Calculated properties

Experiment gives CuInTe2 (I-42d) a Young's modulus of 64 GPa (chalcopyrite, ultrasound). Calculations on CuInTe$_{2}$ (copper indium telluride) (I$\bar{4}$2d) with DFT (PBEsol) yield a shear modulus (Hill average) of 20.83 GPa, a Young's modulus (Hill average) of 54.96 GPa, an elastic constant C11 of 68.12 GPa, an elastic constant C12 of 42.42 GPa, an elastic constant C13 of 41.74 GPa and an elastic constant C33 of 67.44 GPa.
With PET-OMAD-S (machine-learned potential), we obtain for B20 PtGa a shear modulus (Hill average) of 53.73 GPa, a Young's modulus (Hill average) of 146.7 GPa, an elastic constant C11 of 254.4 GPa, an elastic constant C12 of 144.2 GPa, an elastic constant C44 of 52.84 GPa and a Poisson's ratio (Hill average) of 0.365.
Calculations on Sr$_{4}$SO$_{3}$ (Pm$\bar{3}$m) with DFT (PBEsol) yield a shear modulus (Hill average) of 49.26 GPa, a Young's modulus (Hill average) of 121.1 GPa, a highest zone-centre vibration of the computed cell of 341.3 cm⁻¹, a Poisson's ratio (Hill average) of 0.229, a longitudinal speed of sound in a polycrystal of 5.559 km/s and a transverse speed of sound in a polycrystal of 3.297 km/s.
Calculations on Ti$_{3}$AlGe (titanium aluminum germanide) (Pm$\bar{3}$m) with PET-MAD-S 1.6 (machine-learned potential) yield a shear modulus (Hill average) of 28.83 GPa, a Young's modulus (Hill average) of 78.41 GPa, an elastic constant C11 of 254.5 GPa, an elastic constant C12 of 12.58 GPa, an elastic constant C44 of 4.17 GPa and a Poisson's ratio (Hill average) of 0.360.
With DFT (PBEsol), we obtain for HfSiC$_{2}$ (P$\bar{4}$m2) (-0.75% isotropic strain within the (001) plane) a shear modulus (Hill average) of 33.89 GPa, a Young's modulus (Hill average) of 95.72 GPa, an elastic constant C11 of 338.9 GPa, an elastic constant C12 of 61.24 GPa, an elastic constant C13 of 135.2 GPa and an elastic constant C33 of 298.5 GPa.
Calculations on Hf$_{3}$AlB$_{8}$ (hafnium aluminum boride) (P6/mmm) with PET-OMAD-S (machine-learned potential) yield a shear modulus (Hill average) of 178.6 GPa, a Young's modulus (Hill average) of 424.8 GPa, an elastic constant C11 of 523.1 GPa, an elastic constant C12 of 86.30 GPa, an elastic constant C13 of 126.3 GPa and an elastic constant C33 of 350.4 GPa.
Calculations on intermetallic CaPb$_{2}$Bi$_{2}$ (P$\bar{3}$m1) with PET-OMAD-S (machine-learned potential) yield a shear modulus (Hill average) of 5.41 GPa, a Young's modulus (Hill average) of 15.40 GPa, an elastic constant C11 of 43.29 GPa, an elastic constant C12 of 39.52 GPa, an elastic constant C13 of 23.90 GPa and an elastic constant C33 of 44.98 GPa.
Calculations on intermetallic TaMo$_{2}$ (Fmmm) with PET-OMAD-S (machine-learned potential) yield a shear modulus (Hill average) of 78.06 GPa, a Young's modulus (Hill average) of 210.7 GPa, a Poisson's ratio (Hill average) of 0.349, a longitudinal speed of sound in a polycrystal of 5.115 km/s, a transverse speed of sound in a polycrystal of 2.461 km/s and an elastic Debye temperature of 326.8 K.
With PET-OMAD-S (machine-learned potential), we obtain for intermetallic TiAl$_{2}$ (Cmcm) a shear modulus (Hill average) of 63.98 GPa, a Young's modulus (Hill average) of 157.6 GPa, a Poisson's ratio (Hill average) of 0.232, a longitudinal speed of sound in a polycrystal of 7.169 km/s, a transverse speed of sound in a polycrystal of 4.236 km/s and an elastic Debye temperature of 556.7 K.
With PET-OMAD-S (machine-learned potential), we obtain for A15 Ta3Au (Pm-3n) a shear modulus (Hill average) of 67.88 GPa, a Young's modulus (Hill average) of 182.4 GPa, an elastic constant C11 of 357.2 GPa, an elastic constant C12 of 113.6 GPa, an elastic constant C44 of 44.92 GPa and a Poisson's ratio (Hill average) of 0.344.
Experimentally, BaO (rock salt, Fm-3m) has a shear modulus of 35.37 GPa (298 K, adiabatic, Hill average of single-crystal constants, ultrasonic pulse) and a Poisson's ratio of 0.297 (298 K, adiabatic, Hill average of single-crystal constants, ultrasonic pulse). With DFT (PBEsol), we obtain for BaO (barium oxide) (P6$_{3}$/mmc) a shear modulus (Hill average) of 14.56 GPa, a Young's modulus (Hill average) of 40.56 GPa and a Poisson's ratio (Hill average) of 0.392.
With DFT (PBEsol), we obtain for ScAuO$_{2}$ (scandium gold oxide) (P6$_{3}$/mmc) a shear modulus (Hill average) of 43.54 GPa, a Young's modulus (Hill average) of 119.1 GPa, an elastic constant C11 of 209.7 GPa, an elastic constant C12 of 76.14 GPa and an elastic constant C13 of 119.1 GPa.
Calculations on NaLuS2 (C2/m) with DFT (PBEsol) yield a shear modulus (Hill average) of 34.58 GPa, a Young's modulus (Hill average) of 84.81 GPa, a highest zone-centre vibration of the computed cell of 283.4 cm⁻¹, a Poisson's ratio (Hill average) of 0.226, a longitudinal speed of sound in a polycrystal of 4.360 km/s and a transverse speed of sound in a polycrystal of 2.594 km/s.
Calculations on intermetallic AuAg$_{2}$Sn (P$\bar{3}$m1) with PET-MAD-S 1.6 (machine-learned potential) yield a shear modulus (Hill average) of 18.77 GPa, a Young's modulus (Hill average) of 52.52 GPa, an elastic constant C11 of 105.2 GPa, an elastic constant C12 of 73.28 GPa, an elastic constant C13 of 73.30 GPa and an elastic constant C33 of 135.9 GPa.
When unstrained GaAs (F-43m) is measured, the Young's modulus is 116 GPa, the Poisson's ratio is 0.24 and the longitudinal speed of sound is 5.24 km/s. When unstrained GaAs (zincblende, F-43m) is measured, the shear modulus is 48.8 GPa (isotropic polycrystal average). Calculations on zinc-blende GaAs (+2.4% isotropic strain within the (001) plane) with DFT (PBEsol) yield a shear modulus (Hill average) of 41.37 GPa, a Young's modulus (Hill average) of 101.2 GPa, an energy relative to the unstrained cell of 8.745 meV/atom, a mean in-plane stress, positive in tension of 2.511 GPa, a Poisson's ratio (Hill average) of 0.223 and a longitudinal speed of sound in a polycrystal of 4.742 km/s.
In the lab, CaO (Fm-3m) shows a shear modulus of 81.4 GPa (rock salt, 298 K, Hill average of single-crystal constants, ultrasonic pulse), a Young's modulus of 181 GPa (polycrystal, 273 K), a C11 of 221.89 GPa (rock salt, 298 K, sound velocities), a C12 of 57.7 GPa (lime, single crystal, 298 K) and a C44 of 80.03 GPa (single crystal, 300 K, resonant ultrasound spectroscopy). Calculations on B1 CaO with DFT (PBEsol) yield a shear modulus (Hill average) of 80.12 GPa, a Young's modulus (Hill average) of 195.3 GPa, an elastic constant C11 of 230.0 GPa, an elastic constant C12 of 58.69 GPa, an elastic constant C44 of 76.62 GPa and a highest zone-centre vibration of the computed cell of 385.8 cm⁻¹.